HSE predicts that Sr7Ag24BeF48 (No. 1) has a computed energy band gap of 0.38 eV.

r²SCAN predicts that KCuZrSe3 (Cmcm) has a crystal density of 4.90 g cm⁻³, a decomposition energy (negative if stable) of -57 meV/atom and a cohesive energy per atom of 4.33 eV atom⁻¹.

r²SCAN predicts that Lu2Y2Ge3 (No. 199) has a shear modulus G of 49 GPa and an E of 120 GPa.

HSE predicts that AlSiO2(AsO4) (P212121) has a computed energy band gap of 6.46 eV.

r2SCAN+rVV10 predicts that Cs2AuH2 (No. 64) has a V/N of 37.7 A^3/atom.

As measured, BAs (zincblende, F-43m) has a density of 5.22 g/cm³ (300 K). r2SCAN+rVV10 gives BAs (No. 186) a crystal density of 5.24 g cm⁻³, a decomposition energy (negative if stable) of 9 meV/atom and a cohesive energy per atom of 4.79 eV atom⁻¹.

r²SCAN gives NiAl (No. 62) a net spin moment of 0.00 μB per atom.

r²SCAN gives Cu3As (No. 185) a shear modulus G of 22 GPa and an E of 63 GPa.